compound & case & method & remark & passivation reaction energy (negative if exothermic) exchanging atoms with Cl$_{2}$ molecules, Fermi level at mid-gap of orthorhombic HfO$_{2}$ [eV] & passivation reaction energy (negative if exothermic) from HCl, releasing 1/2 H2 (Fermi level at mid-gap of orthorhombic HfO2) [eV] \\
\hline
V_O–Cl complex near the o-HfO$_{2}$(100)/a-SiO$_{2}$ interface & at a depth of 0.3 Å in orthorhombic HfO$_{2}$, measured from interface 1 & DFT-HSE06 & one site in one model; includes a wider rearrangement of the stack; not checked against measurements & -0.97 & 0.01 \\